Compound & Symmetry & Case & Theory & Remark & Result \\
\hline
Li2BeSiO4 & Pc & - & a photovoltaic cell's simulation (drift-diffusion, with HSE06's gap and AMSET on r²SCAN's bands) & - & power conversion efficiency under 520 nm laser illumination 0.00 % \\
ZnSiAsP & Cc & light: 520, lifetime: 1, gap: HSE06, bands: semilocal & a photovoltaic cell's simulation (drift-diffusion, with HSE06's gap and AMSET on r²SCAN's bands) & - & power conversion efficiency under 520 nm laser illumination 7.1 %; open-circuit voltage under 520 nm laser illumination 1.15 V; short-circuit current per unit incident power under 520 nm laser illumination 83 mA/W; fill factor (FF) under a 520 nm laser 74 % \\
Cs$_{2}$Pt$_{3}$Se$_{4}$ & Fmmm, no. 69 & light: 520, lifetime: 1, gap: HSE06, bands: semilocal, shift: -0.17 & a photovoltaic cell's simulation (drift-diffusion from r²SCAN and HSE06, with an input set by hand) & with an input set by hand & power conversion efficiency under 520 nm laser illumination 43.3 %; open-circuit voltage under 520 nm laser illumination 1.53 V; short-circuit current per unit incident power under 520 nm laser illumination 377 mA/W; fill factor (FF) under a 520 nm laser 75 % \\
LaAsP$_{4}$ & P2$_{1}$/m, no. 11 & - & a photovoltaic cell's simulation (drift-diffusion, with HSE06's gap and AMSET on r²SCAN's bands) & - & power conversion efficiency under 520 nm laser illumination 4.79 %; fill factor (FF) under a 520 nm laser 56 %; short-circuit current per unit incident power under 520 nm laser illumination 402 mA/W; open-circuit voltage under 520 nm laser illumination 0.21 V \\